First-principles data

crystal & space group & functional & result \\
\hline
CaIrF6 & Fm-3m & DFT-r2SCAN & Ir 5d PDOS per atom integrated over occupied states 6.4; occupied Ir 5d band center relative to the valence band maximum -3.32 eV; F 2p PDOS per atom integrated over occupied states 5.6; occupied F 2p band center relative to the valence band maximum -4.63 eV \\
Cu3CrO6 & R3 & r²SCAN+U & Cu 3d PDOS per atom integrated over occupied states 9.1; occupied Cu 3d band center relative to the valence band maximum -3.86 eV; Cr 3d PDOS per atom integrated over occupied states 3.9; occupied Cr 3d band center relative to the valence band maximum -3.70 eV; O 2p PDOS per atom integrated over occupied states 4.9; occupied O 2p band center relative to the valence band maximum -3.49 eV \\
peretaite (CaSb4O4(SO4)2(OH)2·2H2O) & - & r²SCAN+rVV10 & S 3p PDOS per atom integrated over occupied states 1.2; occupied S 3p band center relative to the valence band maximum -6.13 eV; O 2p PDOS per atom integrated over occupied states 5.0; occupied O 2p band center relative to the valence band maximum -3.19 eV \\
AlNi & P2_13 & DFT-r2SCAN & Ni 3d PDOS per atom integrated over occupied states 8.9; normalized first moment of the occupied Ni 3d projected density of states about EF -2.08 eV; Al 3p PDOS per atom integrated over occupied states 2.4; normalized first moment of the occupied Al 3p projected density of states about EF -4.04 eV \\
TaAm3O7 & Cmcm & DFT-r2SCAN & O 2p PDOS per atom integrated over occupied states 4.8; occupied O 2p band center relative to the valence band maximum -4.62 eV \\
Zn2RuLa6 & Amm2 & DFT-r2SCAN & Zn 3d PDOS per atom integrated over occupied states 9.9; normalized first moment of the occupied Zn 3d projected density of states about EF -7.05 eV \\
Sc2MgIn9 & P4/mmm & DFT-r2SCAN & Sc 3d PDOS per atom integrated over occupied states 2.0; normalized first moment of the occupied Sc 3d projected density of states about EF -1.77 eV; In 5s PDOS per atom integrated over occupied states 1.2; normalized first moment of the occupied In 5s projected density of states about EF -5.46 eV; In 5p PDOS per atom integrated over occupied states 2.1; normalized first moment of the occupied In 5p projected density of states about EF -3.54 eV \\
CaNi2GeP & I4mm & DFT-r2SCAN & Ni 3d PDOS per atom integrated over occupied states 8.9; normalized first moment of the occupied Ni 3d projected density of states about EF -2.21 eV; Ge 4s PDOS per atom integrated over occupied states 1.6; normalized first moment of the occupied Ge 4s projected density of states about EF -9.18 eV; Ge 4p PDOS per atom integrated over occupied states 3.3; normalized first moment of the occupied Ge 4p projected density of states about EF -3.58 eV \\
ZrCuKTe2Se & Cmcm & r²SCAN+rVV10 & K 3p PDOS per atom integrated over occupied states 6.0; normalized first moment of the occupied K 3p projected density of states about EF -14.65 eV; Cu 3d PDOS per atom integrated over occupied states 9.7; normalized first moment of the occupied Cu 3d projected density of states about EF -2.76 eV; Zr 4d PDOS per atom integrated over occupied states 2.8; normalized first moment of the occupied Zr 4d projected density of states about EF -3.30 eV \\
LaPb4Sb3O13 & R3m & DFT-r2SCAN & Pb 6s PDOS per atom integrated over occupied states 1.8; occupied Pb 6s band center relative to the valence band maximum -5.43 eV; Pb 6p PDOS per atom integrated over occupied states 1.0; occupied Pb 6p band center relative to the valence band maximum -2.81 eV; La 5d PDOS per atom integrated over occupied states 1.1; occupied La 5d band center relative to the valence band maximum -3.06 eV \\
Fr2Se3 & Cmc2_1 & r²SCAN+rVV10 & Se 4p PDOS per atom integrated over occupied states 4.6; occupied Se 4p band center relative to the valence band maximum -2.14 eV \\
CuRu6Ta5 & Immm & DFT-r2SCAN & Ta 5d PDOS per atom integrated over occupied states 3.7; normalized first moment of the occupied Ta 5d projected density of states about EF -3.91 eV; Ru 4d PDOS per atom integrated over occupied states 7.3; normalized first moment of the occupied Ru 4d projected density of states about EF -3.67 eV; Cu 3d PDOS per atom integrated over occupied states 9.7; normalized first moment of the occupied Cu 3d projected density of states about EF -2.81 eV \\
LaSr7 & Fm-3m & DFT-r2SCAN & La 5d PDOS per atom integrated over occupied states 2.8; normalized first moment of the occupied La 5d projected density of states about EF -0.55 eV; La 4f PDOS per atom integrated over occupied states 0.025 \\
Mn2ErBaO5 & P4/nmm & r²SCAN+U & O 2p PDOS per atom integrated over occupied states 5.1; normalized first moment of the occupied O 2p projected density of states about EF -4.20 eV \\
RhAsTe & Pca2_1 & DFT-r2SCAN & Te 5s PDOS per atom integrated over occupied states 1.8; occupied Te 5s band center relative to the valence band maximum -11.76 eV; Te 5p PDOS per atom integrated over occupied states 4.0; occupied Te 5p band center relative to the valence band maximum -3.62 eV \\
Rb3Nb2AsSe11 & Cc & r²SCAN+rVV10 & Se 4p PDOS per atom integrated over occupied states 4.4; occupied Se 4p band center relative to the valence band maximum -2.31 eV \\
Pt12Hf3Sc & P4/mmm & DFT-r2SCAN & Sc 3d PDOS per atom integrated over occupied states 1.8; normalized first moment of the occupied Sc 3d projected density of states about EF -3.26 eV; Hf 5d PDOS per atom integrated over occupied states 2.9; normalized first moment of the occupied Hf 5d projected density of states about EF -4.04 eV; Pt 5d PDOS per atom integrated over occupied states 9.0; normalized first moment of the occupied Pt 5d projected density of states about EF -3.69 eV \\
CuSr2Ba3 & C2/m & DFT-r2SCAN & Ba 5p PDOS per atom integrated over occupied states 6.0; normalized first moment of the occupied Ba 5p projected density of states about EF -14.60 eV; Cu 3d PDOS per atom integrated over occupied states 9.9; normalized first moment of the occupied Cu 3d projected density of states about EF -3.11 eV \\
C6H3Cl3O & P21/c & r²SCAN+rVV10 & Cl 3p PDOS per atom integrated over occupied states 5.1; occupied Cl 3p band center relative to the valence band maximum -3.47 eV \\
C15H15N5O4 & P-1 & r²SCAN+rVV10 & C 2p PDOS per atom integrated over occupied states 2.7; occupied C 2p band center relative to the valence band maximum -5.27 eV; H 1s PDOS per atom integrated over occupied states 0.7; occupied H 1s band center relative to the valence band maximum -5.95 eV; O 2p PDOS per atom integrated over occupied states 4.2; occupied O 2p band center relative to the valence band maximum -4.50 eV \\
Zn2MoO7Te & P2_1 & DFT-r2SCAN & Te 5p PDOS per atom integrated over occupied states 1.9; occupied Te 5p band center relative to the valence band maximum -3.78 eV; O 2p PDOS per atom integrated over occupied states 5.0; occupied O 2p band center relative to the valence band maximum -2.41 eV \\
Zr2Mg7 & P-31m & DFT-r2SCAN & Zr 4d PDOS per atom integrated over occupied states 3.6; normalized first moment of the occupied Zr 4d projected density of states about EF -1.18 eV \\
C12H18N4 & P2_1/c & r²SCAN+rVV10 & C 2p PDOS per atom integrated over occupied states 2.9; occupied C 2p band center relative to the valence band maximum -5.57 eV; H 1s PDOS per atom integrated over occupied states 0.6; occupied H 1s band center relative to the valence band maximum -6.18 eV; N 2p PDOS per atom integrated over occupied states 2.9; occupied N 2p band center relative to the valence band maximum -5.12 eV \\
SnPd9Cr2 & P4/mmm & DFT-r2SCAN & Sn 5p PDOS per atom integrated over occupied states 2.4; normalized first moment of the occupied Sn 5p projected density of states about EF -4.38 eV \\
BiLaRb2Te4 & P2/m & r²SCAN+rVV10 & Rb 4p PDOS per atom integrated over occupied states 6.0; occupied Rb 4p band center relative to the valence band maximum -10.78 eV; La 5d PDOS per atom integrated over occupied states 1.8; La 4f PDOS per atom integrated over occupied states 0.2; occupied La 4f band center relative to the valence band maximum -0.55 eV; Bi 6s PDOS per atom integrated over occupied states 2.0 \\
NiPdTeO6 & P42nm & r²SCAN+U & Te 5p PDOS per atom integrated over occupied states 1.3; occupied Te 5p band center relative to the valence band maximum -6.09 eV; O 2p PDOS per atom integrated over occupied states 5.0; occupied O 2p band center relative to the valence band maximum -3.34 eV \\
MoO3 & Pm-3m & DFT-r2SCAN & Mo 4d PDOS per atom integrated over occupied states 3.3; occupied Mo 4d band center relative to the valence band maximum -4.59 eV; O 2p PDOS per atom integrated over occupied states 4.7; occupied O 2p band center relative to the valence band maximum -2.78 eV \\
SnPd2Ca2 & Immm & DFT-r2SCAN & Pd 4d PDOS per atom integrated over occupied states 9.5; normalized first moment of the occupied Pd 4d projected density of states about EF -2.97 eV; Sn 5s PDOS per atom integrated over occupied states 1.6; normalized first moment of the occupied Sn 5s projected density of states about EF -7.42 eV; Sn 5p PDOS per atom integrated over occupied states 3.5; normalized first moment of the occupied Sn 5p projected density of states about EF -2.38 eV \\
Ga6Zr10C & P-31m & DFT-r2SCAN & Zr 4d PDOS per atom integrated over occupied states 2.9; normalized first moment of the occupied Zr 4d projected density of states about EF -1.63 eV; Ga 4s PDOS per atom integrated over occupied states 1.2; normalized first moment of the occupied Ga 4s projected density of states about EF -6.32 eV; Ga 4p PDOS per atom integrated over occupied states 2.5; normalized first moment of the occupied Ga 4p projected density of states about EF -1.82 eV \\
ZnPd7Sb2As2 & I4/mmm & DFT-r2SCAN & Pd 4d PDOS per atom integrated over occupied states 9.3; normalized first moment of the occupied Pd 4d projected density of states about EF -3.13 eV; Zn 3d PDOS per atom integrated over occupied states 10; normalized first moment of the occupied Zn 3d projected density of states about EF -6.88 eV; Sb 5s PDOS per atom integrated over occupied states 1.7; normalized first moment of the occupied Sb 5s projected density of states about EF -9.23 eV \\
Au5AgCu4 & P4/mmm & DFT-r2SCAN & Cu 3d PDOS per atom integrated over occupied states 9.8; normalized first moment of the occupied Cu 3d projected density of states about EF -2.54 eV; Ag 4d PDOS per atom integrated over occupied states 9.9; normalized first moment of the occupied Ag 4d projected density of states about EF -4.65 eV; Au 5d PDOS per atom integrated over occupied states 9.8; normalized first moment of the occupied Au 5d projected density of states about EF -4.77 eV \\
NiLuP & P6_3/mmc & DFT-r2SCAN & Lu 5d PDOS per atom integrated over occupied states 2.3; Lu 4f PDOS per atom integrated over occupied states 14; normalized first moment of the occupied Lu 4f projected density of states about EF -4.82 eV; Ni 3d PDOS per atom integrated over occupied states 8.9; normalized first moment of the occupied Ni 3d projected density of states about EF -2.20 eV; P 3p PDOS per atom integrated over occupied states 3.9 \\